Task: estimate the DFT (LDA) result for SiH8 (space group I-4m2) (at 2 GPa).
Answer: hole effective mass (harmonic mean over directions) 1.038 m_0

Q: What does hybrid DFT (HSE06) give for Li3AuS2 (space group R32) (remark: doubtful)?
A: The hole effective mass (harmonic mean over directions) is 3.000 m_0.

Q: What does rev-vdW-DF2 give for arsenic monoselenide (AsSe) (space group P21/c) (-1% strain applied along the [010] axis)?
A: The hole effective mass (harmonic mean over directions) is 0.725 m_0, the strain-induced change in total energy is 0.200 meV/atom and the σ (uniaxial, tension positive) is -0.223 GPa.

Task: estimate the HLE17 result for BeMnTe2 (space group I-42d).
Answer: hole effective mass (harmonic mean over directions) 0.619 m_0 and largest local magnetic moment (spin contribution) 4.439 Bohr magnetons

Q: What does DFT (r2SCAN) give for Pb2Hf2ZrO8 (space group C2/m)?
A: The hole effective mass (harmonic mean over directions) is 0.773 m_0 and the median optical transition energy E_med is 7.483 eV.

Q: What does optB88-vdW give for CsLiTeBr4Cl2 (space group C2) (external pressure of 2 GPa) (remark: doubtful)?
A: The hole effective mass (harmonic mean over directions) is 7.297 m_0.

Task: estimate the DFT-PBEsol result for Pb3Cd3SSe5 (space group P3m1).
Answer: hole effective mass (harmonic mean over directions) 0.955 m_0

Q: What does DFT-PBEsol give for LiYTi2O6 (space group R3) (under uniaxial strain of +1% in the [11-20] direction, other dimensions fixed) (remark: doubtful)?
A: The hole effective mass (harmonic mean over directions) is 7.236 m_0.

Task: estimate the DFT-PBEsol result for calcium pentafluoroaluminate (CaAlF5) (space group Immm) (in the CaCoF5 lattice) (remark: doubtful).
Answer: hole effective mass (harmonic mean over directions) 7.153 m_0

Q: What does DFT-PBEsol give for YBO2Se (space group Cmc21) (remark: doubtful)?
A: The hole effective mass (harmonic mean over directions) is 0.670 m_0.

Q: What does DFT-PBEsol give for Ti3Si2GeN8 (space group Cm) (external pressure of 10 GPa) (remark: doubtful)?
A: The hole effective mass (harmonic mean over directions) is 0.747 m_0.

Q: What does DFT (LDA) give for Bi4S2TeSeCl4 (space group Cm) (remark: doubtful)?
A: The hole effective mass (harmonic mean over directions) is 1.608 m_0.